Formula & Symmetry & System & Functional & Remark & Result \\
\hline
La2Cu2O5 & Pbam & (010) surface, 15.6 Å film & MACE-MPA-0 (machine-learned potential) & - & surface formation energy 0.49 J/m2 \\
ordered ZnSn$_{0.5}$Si$_{0.5}$As$_{2}$ & I$\bar{4}$2m & - & PET-OMat-S (machine-learned potential) & - & mean atomic volume 24.2 Å³/atom \\
W$_{2}$Ti & I4/mmm & (0 0 1) surface plane, 9.5 Å thick film & EAM (force field) & - & surface formation energy 3.38 J/m2 \\
L12 YPd3 & Pm-3m & neutral Pd vacancy, 32-atom cell, Pd-rich & DFT (PBEsol) & - & E$_{form}$ 1.70 eV \\
TaIrAl2 & P4/mmm & - & DFT (LDA) & - & electronic density of states near the Fermi level (within about 0.4 eV) 0.272 states/eV per atom \\
Ir$_{8}$Fe & I4/mmm & (1 1 0) surface plane, 11.4 Å thick film & DFT (PBEsol) & - & electronic density of states near the Fermi level (within about 0.2 eV) 1.094 states/eV per atom; spin polarization near the Fermi level 4.98 %; maximum site-projected spin moment 2.090 μB \\
TaGdNaKO$_{5}$ & P4/nmm & substitutional fluorine on the oxygen site (4-fold site), substituted fraction x = 1/20 & DFT (r2SCAN) & - & net spin magnetization integrated over the cell 27 μB; maximum site-projected spin moment 6.888 μB \\
SrBe2PAs & I4mm & neutral Be vacancy, 25-atom cell & DD-r2SCANH & - & calculated widest gap in the density of states around E$_{F}$ 1.036 eV; calculated energy gap between occupied and unoccupied states 0.000 eV \\
Rh$_{4}$Mo & I4/m & (1 1 0) surface plane, 8.5 Å thick film & HSE12 & - & work function 4.45 eV \\
Pd$_{2}$W & Immm & neutral vacant palladium site, Pd-rich limit, 27-atom supercell & DFT (r2SCAN) & - & E$_{form}$ 2.57 eV \\
GeSc$_{2}$Te$_{4}$ & I$\bar{4}$ & - & hybrid DFT (HSE06) & - & E$_{form}$ -0.77 eV per atom \\
NiFe$_{5}$ & P$\bar{1}$ & - & DFT (PBEsol) & doubtful: it relaxed to a cell whose proportions differ from the given one's by over 8% & mean atomic volume 11.1 Å³/atom \\
ordered MgHf$_{1.5}$Ti$_{0.5}$O$_{5}$ & Cm & - & DFT (r2SCAN) & - & mean atomic volume 12.7 Å³/atom \\
Ga$_{3}$ZnLa & I4mm & substitutional lithium on the gallium site (5-fold site), substituted fraction x = 1/15 & PET-OMat-S (machine-learned potential) & - & energy of substitution 0.36 eV \\
GaAgFr$_{2}$F$_{6}$ & Fm$\bar{3}$m & neutral vacant fluorine site, 30 atoms per supercell & B3PW91 & doubtful & net spin magnetization integrated over the cell 0.500 μB; maximum site-projected spin moment 0.167 μB \\
Zr$_{5}$Ge$_{4}$ & P6$_{3}$/mcm & neutral hydrogen interstitial defect, 36 atoms per supercell & DFT (r2SCAN) & - & electronic density of states near the Fermi level (within about 0.4 eV) 0.428 states/eV per atom \\
MgCaSrPAs & Cmc2$_{1}$ & neutral vacant arsenic site, 60 atoms per supercell, pure elements as reference & BEEF-vdW & doubtful: it includes the strain energy of another functional's geometry & E$_{form}$ 3.97 eV \\
BaMoSbO6 & P312 & (11-20) surface, 5.4 Å film & DFT (r2SCAN) & - & work function 5.28 eV \\
Bi$_{3}$Ba$_{2}$Li$_{8}$Sb & Pm & - & DFT (LDA) & - & calculated bandgap energy 0.35 eV \\
MgNaRbO$_{2}$ & - & (001)-oriented film, ≈9-Å-thick layer with the outermost Rb substituted by Tl, indices in the ordered crystal's lattice basis & HSEsol+SOC & - & calculated min. direct gap 3.189 eV \\
Al$_{3}$Ru$_{2}$ & I4/mmm & substitutional bismuth on the ruthenium site, substituted fraction x = 1/10 & r2SCAN-L & - & energy of substitution 4.50 eV \\
ZnRu$_{2}$W & P4/mmm & - & r2SCAN+D3(BJ)-ATM & - & E$_{form}$ -0.11 eV per atom \\
Pd$_{6}$MnMg & I4mm & neutral manganese-on-magnesium antisite defect, 32 atoms per supercell & HSE12s & doubtful: the cells may be in different spin or electronic states, so their differences needn't come from the stated change & electronic density of states near the Fermi level (within about 0.4 eV) 0.390 states/eV per atom; spin polarization near the Fermi level -42.88 %; net spin magnetization integrated over the cell 27.47 μB \\
PdKRb$_{2}$F$_{6}$ & I4/m & neutral vacant rubidium site, 30 atoms per supercell & DFT (r2SCAN) & - & avg. 1NN radial relaxation around the defect (+ outward, − inward) 0.089 Å; greatest distance moved by any host atom 0.282 Å \\
SnVTi$_{2}$ & P4/mmm & - & PET-OMat-S (machine-learned potential) & - & E$_{form}$ -0.22 eV per atom \\
HgAsP & - & (11$\bar{2}$0)-oriented film, ≈9-Å-thick layer, indices in the ordered crystal's lattice basis & HSE12s & - & calculated bandgap energy 0.28 eV \\
MnRh5Cu2 & I4/mmm & - & DFT (r2SCAN) & - & electronic density of states near the Fermi level (within about 0.4 eV) 1.085 states/eV per atom; spin polarization near the Fermi level 29.37 %; maximum site-projected spin moment 3.713 μB \\
CsCl-type InRh & - & substitutional gallium on the indium site, substituted fraction x = 1/16 & hybrid DFT (HSE06) & - & energy of substitution -0.23 eV \\
Al$_{3}$MgSr & I$\bar{4}$m2 & neutral vacant strontium site, 45 atoms per supercell, pure elements as reference & SevenNet-0 (machine-learned potential) & - & E$_{form}$ 2.32 eV \\
Cu$_{4}$Ni$_{4}$Pt & I4/mmm & - & DFT (LDA) & - & electronic density of states near the Fermi level (within about 0.2 eV) 1.115 states/eV per atom \\
AlZrSc$_{2}$C & P4/mmm & neutral vacant scandium site, 30 atoms per supercell, pure elements as reference & DFT (PBEsol) & - & E$_{form}$ 3.83 eV \\
ordered Ba$_{0.5}$Sr$_{0.25}$Ca$_{0.25}$ & F$\bar{4}$3m & substitutional zirconium on the calcium site, substituted fraction x = 1/8 & DFT (PBEsol) & - & energy of substitution 2.22 eV \\